Relaxed structures from a DFT study of interstitial Cu at the As core of the perfect 60° dislocation in AlAs (F-43m)

They can include metastable forms and reference structures, such as a clean host or a free molecule. Learned potentials proposed many of the starting structures, and made any amorphous part.

The defect in the dipole's cell (Al288As288Cu, charge +3), relaxed in r2SCAN:
577
Lattice="18.933 -19.7561 -0.9002 22.6942 19.7561 0.4501 0 0 16.0645" pbc="T T T"
As 24.826 -0.433 -0.25
As 23.028 -3.705 -0.001
Al 18.326 -2.866 -0.024
Al 25.338 -2.865 0.001
Al 23.199 -6.17 0.132
As 16.068 -3.728 0.065
As 20.679 -16.882 0.206
Al 23.054 -16.049 0.222
As 23.215 -13.581 0.24
As 25.628 -10.285 0.232
Al 20.948 -9.457 0.217
As 20.89 -6.993 0.153
As 27.974 -6.914 0.191
Al 16.264 -6.184 0.21
Al 30.311 -5.986 0.247
As 30.356 -3.424 0.156
Al 16.145 -16.066 0.264
As 16.302 -13.613 0.322
Al 18.599 -12.753 0.262
Al 25.569 -12.776 0.269
As 18.643 -10.292 0.261
Al 27.964 -9.429 0.267
As 13.998 -7.04 0.346
Al 11.619 -3.033 0.329
As 11.143 -0.648 0.321
Al 14.067 -9.485 0.363
Al 32.896 -2.762 0.449
As 11.782 -10.297 0.498
Al 9.452 -6.408 0.591
As 40.452 -0.445 0.591
Al 35.965 0.432 0.642
As 7.135 -7.075 0.712
As 9.453 -4.016 0.692
As 33.576 -0.367 0.707
As 36.531 2.849 0.78
Al 5.151 -2.866 0.862
Al 32.196 3.942 0.948
Al 34.494 7.04 0.893
Al 1.178 0.447 1.017
Al 8.142 0.39 0.976
As 32.177 6.345 0.999
As 5.744 -0.444 1.065
As 8.878 2.766 1.129
As 29.933 3.114 1.064
Al 29.844 10.264 1.095
Al 27.588 7.07 1.171
As 27.545 9.493 1.192
Al 11.38 3.513 1.294
As 11.344 6.038 1.264
As 25.334 6.182 1.298
Al 13.683 6.963 1.321
As 13.68 9.471 1.256
As 20.69 9.452 1.331
Al 16.03 10.288 1.318
Al 22.996 10.287 1.296
As 23.046 12.745 1.323
As 16.087 12.769 1.315
Al 18.445 13.569 1.349
Al 25.348 13.595 1.275
Al 25.467 3.737 1.362
As 18.43 6.166 1.38
Al 20.741 6.992 1.364
As 18.641 16.032 1.404
As 25.528 16.052 1.355
Al 21.01 16.878 1.401
As 16.278 2.867 1.457
As 23.223 2.857 1.469
Al 18.592 3.707 1.474
As 14.44 -0.488 1.614
As 21.35 -0.436 1.736
As 28.268 -0.367 1.737
Al 16.699 0.422 1.664
Al 23.622 0.422 1.715
As 19.511 -3.709 2.004
As 26.624 -3.652 2.05
Al 21.799 -2.875 1.972
Al 30.259 0.919 2.004
Al 19.708 -6.169 2.147
Al 14.929 -2.902 2.072
Al 28.969 -2.762 2.099
Al 19.558 -16.04 2.219
Al 22.057 -12.744 2.241
As 22.115 -10.277 2.225
Al 24.441 -9.454 2.224
As 17.422 -7.006 2.214
As 24.407 -6.977 2.152
Al 26.733 -6.131 2.177
As 17.232 -16.916 2.257
As 19.734 -13.58 2.26
Al 15.198 -12.754 2.332
As 15.212 -10.311 2.348
As 29.129 -10.31 2.291
Al 17.496 -9.464 2.268
As 31.482 -6.88 2.282
As 12.738 -3.844 2.337
Al 12.861 -6.282 2.381
Al 33.866 -6.131 2.418
Al 10.631 -9.542 2.53
As 34.027 -3.653 2.464
Al 36.46 -2.868 2.519
As 10.598 -7.127 2.587
As 37.02 -0.445 2.637
Al 39.389 0.415 2.615
Al 6.041 -6.241 2.742
Al 8.434 -3.168 2.741
Al 32.659 0.693 2.754
Al 35.526 3.779 2.804
As 6.111 -3.799 2.858
As 9.136 -0.778 2.922
As 33.235 3.06 2.928
As 35.598 6.208 2.88
As 2.229 -0.422 3.013
Al 4.594 0.42 3.045
Al 31.037 7.098 3.028
As 5.272 2.832 3.128
Al 7.703 3.597 3.142
Al 28.783 3.901 3.1
As 31 9.51 3.085
As 7.808 6.095 3.183
As 28.746 6.31 3.163
Al 10.171 6.931 3.247
Al 26.413 10.298 3.216
Al 12.517 10.352 3.245
As 14.913 6.168 3.349
Al 24.183 7.003 3.311
As 17.204 9.461 3.332
As 24.128 9.452 3.296
Al 19.534 10.275 3.339
As 26.433 12.737 3.268
Al 21.913 13.571 3.338
As 12.711 2.815 3.355
As 26.614 2.903 3.372
Al 15.054 3.699 3.429
As 21.898 6.158 3.376
Al 17.247 6.992 3.376
As 19.587 12.739 3.353
As 22.102 16.03 3.399
Al 24.428 16.898 3.366
Al 13.294 0.416 3.548
As 19.777 2.863 3.506
Al 22.062 3.705 3.466
As 17.878 -0.433 3.724
Al 20.162 0.42 3.715
Al 27.05 0.492 3.698
As 24.823 -0.433 3.76
As 23.024 -3.706 4.006
Al 18.346 -2.869 3.996
Al 25.335 -2.865 4.013
Al 23.196 -6.17 4.142
As 16.097 -3.74 4.086
As 20.678 -16.882 4.218
Al 23.044 -16.039 4.212
As 23.212 -13.573 4.246
As 25.627 -10.282 4.239
Al 20.945 -9.457 4.227
As 20.886 -6.993 4.161
As 27.975 -6.915 4.207
Al 16.276 -6.199 4.227
As 30.357 -3.424 4.173
As 11.245 -0.704 4.194
Al 16.145 -16.066 4.273
As 16.3 -13.611 4.325
Al 18.598 -12.755 4.272
Al 25.565 -12.771 4.265
As 18.641 -10.293 4.268
Al 27.965 -9.43 4.281
Al 30.312 -5.986 4.264
Al 14.081 -9.529 4.372
As 14.026 -7.098 4.352
Al 11.622 -3.145 4.398
As 11.785 -10.312 4.513
Al 32.897 -2.761 4.466
Cu 7.475 -0.62 4.463
Al 9.449 -6.404 4.626
As 40.457 -0.445 4.616
As 7.134 -7.073 4.732
As 9.423 -3.995 4.748
As 33.577 -0.366 4.722
Al 35.967 0.432 4.657
As 36.531 2.85 4.793
Al 5.001 -2.976 4.885
Al 34.493 7.028 4.908
Al 1.184 0.446 5.045
Al 32.195 3.936 4.963
As 32.176 6.337 5.014
As 5.338 -0.591 5.111
As 29.932 3.108 5.078
Al 29.844 10.264 5.113
As 9.051 2.902 5.19
Al 27.587 7.07 5.188
As 27.544 9.495 5.21
Al 9.442 0.509 5.294
Al 11.473 3.638 5.333
As 11.393 6.121 5.288
As 25.333 6.182 5.315
Al 13.721 7.003 5.34
As 20.674 9.436 5.349
As 13.695 9.499 5.274
Al 16.043 10.302 5.335
Al 22.979 10.264 5.313
As 23.009 12.714 5.341
As 16.093 12.779 5.332
Al 25.305 13.539 5.292
Al 25.468 3.738 5.378
As 18.419 6.154 5.399
Al 20.731 6.979 5.382
Al 18.45 13.573 5.366
As 18.643 16.035 5.423
As 25.414 15.977 5.374
Al 21.012 16.879 5.421
As 16.263 2.853 5.483
As 23.224 2.858 5.485
Al 18.584 3.695 5.495
As 14.388 -0.505 5.693
Al 16.679 0.408 5.699
Al 23.633 0.423 5.731
As 21.366 -0.438 5.751
As 28.265 -0.369 5.751
As 19.529 -3.715 6.021
Al 21.813 -2.877 5.989
Al 30.257 0.913 6.018
As 26.621 -3.653 6.063
Al 14.958 -2.924 6.086
Al 28.967 -2.763 6.113
Al 19.557 -16.04 6.233
As 22.111 -10.275 6.238
Al 24.439 -9.453 6.234
As 17.434 -7.018 6.23
As 24.404 -6.977 6.165
Al 19.718 -6.174 6.163
Al 26.731 -6.131 6.191
As 17.23 -16.911 6.272
As 19.731 -13.579 6.274
Al 15.204 -12.774 6.347
Al 22.054 -12.742 6.252
As 29.129 -10.301 6.311
Al 17.502 -9.475 6.282
As 31.483 -6.878 6.301
As 12.8 -3.949 6.332
As 15.224 -10.337 6.362
Al 12.884 -6.378 6.381
Al 33.867 -6.13 6.437
Al 10.631 -9.565 6.544
As 34.029 -3.652 6.482
Al 36.462 -2.867 6.538
As 10.6 -7.152 6.605
Al 39.39 0.418 6.637
As 37.021 -0.444 6.656
Al 6.047 -6.242 6.768
Al 8.424 -3.108 6.79
Al 32.658 0.69 6.769
Al 35.526 3.773 6.82
As 6.119 -3.795 6.859
As 33.234 3.057 6.944
As 35.598 6.201 6.896
Al 31.036 7.088 7.044
As 2.207 -0.409 7.075
Al 4.549 0.476 7.118
As 5.268 2.866 7.111
Al 28.782 3.896 7.115
As 30.997 9.498 7.1
Al 7.702 3.648 7.179
As 7.801 6.13 7.18
As 28.744 6.304 7.178
Al 26.413 10.299 7.236
Al 10.168 6.944 7.27
Al 24.184 7.003 7.329
As 24.128 9.453 7.313
Al 12.517 10.355 7.265
As 26.436 12.741 7.285
As 9.121 -0.753 7.356
As 12.683 2.762 7.406
As 26.613 2.9 7.388
As 14.902 6.147 7.372
As 21.899 6.158 7.393
Al 17.239 6.98 7.399
As 17.198 9.452 7.351
Al 19.529 10.271 7.359
As 19.582 12.736 7.373
Al 21.907 13.57 7.361
As 22.091 16.031 7.428
Al 24.412 16.905 7.4
As 19.78 2.861 7.523
Al 15.04 3.671 7.467
Al 22.065 3.706 7.482
As 17.902 -0.44 7.733
Al 13.302 0.372 7.703
Al 20.18 0.419 7.725
Al 27.052 0.49 7.715
As 24.825 -0.435 7.778
As 23.028 -3.707 8.027
Al 18.367 -2.876 8.013
Al 25.338 -2.866 8.031
As 16.122 -3.754 8.098
As 20.674 -16.876 8.236
Al 23.044 -16.032 8.225
Al 20.946 -9.459 8.245
As 20.888 -6.994 8.181
As 27.973 -6.91 8.223
Al 16.288 -6.215 8.241
Al 23.198 -6.171 8.159
As 30.356 -3.422 8.189
Al 16.145 -16.065 8.294
As 16.3 -13.61 8.35
As 23.21 -13.567 8.26
Al 18.599 -12.755 8.289
Al 25.562 -12.759 8.28
As 18.641 -10.294 8.289
As 25.624 -10.273 8.254
Al 27.962 -9.423 8.299
Al 30.311 -5.984 8.281
Al 14.093 -9.564 8.387
As 14.049 -7.141 8.365
Al 11.687 -3.38 8.393
As 11.787 -10.321 8.531
Al 32.896 -2.761 8.483
As 11.338 -0.962 8.454
Al 9.439 -6.442 8.643
As 40.445 -0.441 8.649
As 33.577 -0.367 8.739
Al 35.967 0.431 8.675
As 7.124 -7.098 8.752
As 9.415 -4.039 8.76
As 36.531 2.849 8.811
Al 5.112 -2.87 8.878
Al 34.493 7.02 8.925
Al 32.195 3.933 8.98
As 32.175 6.334 9.032
As 5.65 -0.429 9.075
Al 1.167 0.453 9.094
Al 7.979 0.466 9.132
As 29.931 3.108 9.095
Al 29.839 10.244 9.13
As 8.849 2.795 9.207
Al 27.585 7.062 9.205
As 27.538 9.484 9.228
As 11.337 6.043 9.302
As 25.331 6.178 9.332
As 13.678 9.468 9.29
Al 22.992 10.284 9.329
Al 25.338 13.592 9.305
Al 11.362 3.526 9.355
Al 25.468 3.735 9.395
As 18.426 6.162 9.418
Al 13.682 6.96 9.356
Al 20.739 6.989 9.399
As 20.686 9.449 9.365
Al 16.029 10.286 9.351
As 23.038 12.743 9.356
As 16.086 12.768 9.35
Al 18.444 13.569 9.386
As 18.639 16.033 9.446
As 25.499 16.053 9.382
Al 21.007 16.88 9.449
As 16.277 2.855 9.507
As 23.224 2.855 9.502
Al 18.595 3.704 9.513
As 14.501 -0.507 9.731
Al 16.758 0.42 9.723
Al 23.633 0.421 9.748
As 21.366 -0.44 9.772
As 28.265 -0.37 9.768
As 19.531 -3.717 10.047
Al 21.814 -2.879 10.009
Al 30.257 0.913 10.033
As 26.622 -3.652 10.082
Al 14.995 -2.947 10.1
Al 28.967 -2.763 10.131
As 24.404 -6.975 10.184
Al 19.719 -6.176 10.184
Al 26.731 -6.13 10.209
As 17.229 -16.908 10.292
Al 19.556 -16.034 10.253
As 19.731 -13.575 10.293
Al 22.055 -12.741 10.272
As 22.112 -10.275 10.257
As 29.126 -10.306 10.324
Al 17.501 -9.475 10.304
Al 24.438 -9.451 10.254
As 17.434 -7.018 10.256
As 31.481 -6.882 10.316
As 12.883 -4.059 10.345
Al 15.203 -12.766 10.374
As 15.22 -10.327 10.401
Al 12.92 -6.461 10.413
Al 33.864 -6.133 10.453
As 34.026 -3.654 10.5
Al 10.63 -9.572 10.563
As 10.611 -7.16 10.619
Al 36.459 -2.867 10.558
As 37.014 -0.443 10.678
Al 39.382 0.422 10.664
Al 6.027 -6.253 10.775
Al 8.352 -3.136 10.78
Al 32.656 0.691 10.785
Al 35.527 3.774 10.838
As 6.067 -3.81 10.867
As 35.6 6.201 10.915
As 11.176 -0.899 10.976
As 33.235 3.057 10.962
As 8.783 -0.704 11.099
As 2.281 -0.41 11.08
Al 4.643 0.461 11.114
As 5.241 2.881 11.144
Al 28.782 3.895 11.133
Al 31.036 7.085 11.062
As 30.997 9.495 11.119
Al 7.651 3.679 11.196
As 7.785 6.152 11.205
As 28.744 6.303 11.196
Al 10.155 6.937 11.286
Al 24.184 7.004 11.345
As 24.126 9.453 11.329
Al 12.513 10.349 11.279
Al 26.409 10.298 11.251
As 26.423 12.738 11.299
As 12.672 2.806 11.415
As 26.614 2.9 11.405
As 14.899 6.155 11.384
As 21.9 6.16 11.41
Al 17.239 6.986 11.413
As 17.201 9.457 11.366
Al 19.533 10.276 11.374
As 19.592 12.741 11.388
Al 21.92 13.577 11.376
As 22.121 16.037 11.441
Al 24.451 16.912 11.415
As 19.785 2.864 11.54
Al 15.04 3.687 11.48
Al 22.068 3.708 11.499
Al 13.23 0.418 11.607
Al 27.052 0.49 11.733
As 17.916 -0.437 11.768
As 24.826 -0.435 11.796
Al 20.19 0.423 11.752
As 23.028 -3.708 12.047
Al 18.365 -2.874 12.039
Al 25.338 -2.866 12.049
As 16.119 -3.748 12.137
As 20.889 -6.995 12.202
As 27.973 -6.913 12.239
Al 23.199 -6.173 12.18
As 30.354 -3.425 12.205
Al 11.614 -3.17 12.191
As 20.669 -16.876 12.255
Al 16.145 -16.061 12.314
Al 23.03 -16.03 12.259
As 23.207 -13.566 12.284
Al 18.6 -12.752 12.311
Al 25.556 -12.752 12.308
As 18.642 -10.292 12.311
As 25.622 -10.268 12.275
Al 20.948 -9.46 12.266
Al 27.963 -9.427 12.315
Al 16.285 -6.207 12.266
Al 30.31 -5.987 12.297
As 16.3 -13.606 12.373
Al 14.089 -9.542 12.434
As 14.042 -7.115 12.444
As 11.79 -10.319 12.549
Al 32.892 -2.762 12.499
Al 9.46 -6.381 12.639
As 9.423 -3.962 12.736
As 40.472 -0.44 12.655
Al 35.956 0.435 12.693
As 7.145 -7.061 12.757
As 33.568 -0.366 12.757
As 36.531 2.851 12.83
Al 5.144 -2.854 12.916
Al 34.495 7.022 12.943
Al 32.195 3.934 12.997
As 32.177 6.335 13.049
As 5.761 -0.427 13.101
Al 1.207 0.447 13.095
As 29.932 3.107 13.112
Al 29.85 10.273 13.144
Al 8.16 0.436 13.16
As 8.866 2.812 13.197
Al 27.591 7.075 13.221
As 27.549 9.501 13.241
As 11.338 6.058 13.316
As 25.337 6.186 13.347
As 13.68 9.473 13.305
Al 22.995 10.288 13.346
Al 25.346 13.6 13.326
Al 11.367 3.546 13.383
Al 25.471 3.741 13.411
As 18.424 6.163 13.431
Al 13.682 6.965 13.374
Al 20.737 6.991 13.414
As 20.688 9.451 13.381
Al 16.031 10.289 13.367
As 23.044 12.747 13.373
As 16.09 12.771 13.365
Al 18.45 13.571 13.4
As 25.524 16.06 13.406
As 16.27 2.864 13.515
As 23.228 2.859 13.518
Al 18.591 3.703 13.526
As 18.65 16.035 13.458
Al 21.023 16.882 13.459
As 14.381 -0.493 13.651
Al 16.665 0.419 13.701
As 21.373 -0.437 13.792
As 28.265 -0.369 13.786
Al 23.638 0.425 13.767
Al 21.813 -2.877 14.029
As 19.528 -3.713 14.069
As 26.622 -3.653 14.099
Al 14.912 -2.914 14.093
Al 28.967 -2.763 14.147
Al 30.255 0.915 14.06
As 24.406 -6.978 14.204
Al 19.717 -6.173 14.203
Al 26.731 -6.132 14.226
As 17.231 -16.91 14.308
Al 19.558 -16.035 14.274
As 19.733 -13.576 14.312
Al 22.059 -12.745 14.297
As 22.114 -10.278 14.278
As 29.127 -10.306 14.342
Al 17.501 -9.467 14.324
Al 24.441 -9.455 14.278
As 17.432 -7.011 14.278
As 31.482 -6.881 14.331
As 12.697 -3.801 14.308
Al 15.202 -12.762 14.396
As 15.221 -10.323 14.43
Al 12.852 -6.253 14.409
Al 33.865 -6.132 14.467
As 34.027 -3.654 14.512
Al 10.634 -9.545 14.568
As 10.603 -7.13 14.62
Al 36.459 -2.867 14.567
As 37.014 -0.443 14.685
Al 39.382 0.42 14.662
Al 6.049 -6.231 14.791
Al 8.435 -3.097 14.81
Al 32.655 0.693 14.807
As 6.135 -3.788 14.89
Al 35.526 3.777 14.856
As 35.599 6.206 14.935
As 33.234 3.059 14.979
As 9.062 -0.728 15.082
As 2.3 -0.414 15.088
Al 4.673 0.444 15.117
Al 28.784 3.9 15.148
Al 31.038 7.098 15.076
As 31.002 9.511 15.131
As 5.25 2.87 15.16
Al 7.663 3.666 15.203
As 7.791 6.142 15.222
As 28.747 6.31 15.21
Al 10.16 6.936 15.305
As 24.132 9.458 15.344
Al 12.514 10.35 15.295
Al 26.416 10.307 15.265
As 26.442 12.748 15.315
As 12.689 2.775 15.399
As 26.616 2.903 15.421
As 14.901 6.156 15.399
As 21.902 6.162 15.423
Al 17.239 6.988 15.428
Al 24.186 7.008 15.36
As 17.202 9.458 15.381
Al 19.534 10.277 15.39
As 19.593 12.741 15.404
Al 21.921 13.577 15.391
Al 24.456 16.911 15.43
Al 15.027 3.684 15.486
Al 22.067 3.708 15.513
As 22.125 16.037 15.455
Al 13.175 0.336 15.596
As 19.783 2.865 15.552
As 17.877 -0.429 15.749
Al 20.162 0.42 15.752
Al 27.052 0.492 15.751
